formula & space group & case & theory & remark & result & measured \\
\hline
NiTiCl6 & R3 & two-dimensional crystal, N = 2 layers & rev-vdW-DF2 & - & ionization potential 7.02 eV & - \\
alpha-CsCl & Pm-3m & (110) slab, 17.2 Å thick film & PBE & - & ionization potential 5.06 eV & CsCl (Pm-3m): ionisation energy 7.71 eV (photoelectric threshold) \\
P & - & two-dimensional crystal & HSE06@PBE & - & electron affinity 3.96 eV & - \\
ordered Mg0.5Cd0.5Se & Pmn21 & (010) slab, 8.5 Å thick film & PBEsol+D3(BJ) & - & ionization potential 6.22 eV & - \\
MoReS4 & Pmma & two-dimensional crystal, N = 3 layers & optB88-vdW & - & density of states within about 0.2 eV of the Fermi level 0.473 states/eV per atom & - \\
PbHgSTe & R3m & point defect Li_Hg, sublattice concentration 1/8 & LDA & - & lattice constant a 4.729 Å; lattice constant c 18.49 Å; mean distance from the doped site to its 4 nearest neighbours 2.670 Å; change in volume per atom -0.042 % & - \\
BiSbTe3 & P2/m & sheet, 1 layer & PBEsol+D3(BJ) & - & ionization potential 5.16 eV & - \\
Cs2Pb2Sn2O7 & P-3 & - & PBEsol & doubtful & hole mass (harmonic mean over directions) 4.164 m_e & - \\